Computed values

Formula, Symmetry, System, Theory, Remark, Surface formation energy [J/m²]
Mg₂SnSiN₄ (100) surface, I-4, 11.8 Å film, LDA, doubtful: it includes the strain energy of another functional's geometry, 3.14
orthorhombic CaCl2, Pnnm, "(001) surface, 6.2 Å film", rSCAN, doubtful: it includes the strain energy of another functional's geometry, 0.48
antifluorite Mg2Ge, Fm-3m, "(111) surface, 11.0 Å film", PET-OMAD-S (machine-learned potential), -, 0.64
AuCuSn₂ (10-10) surface, P-3m1, 14.7 Å film, PBEsol, -, 0.82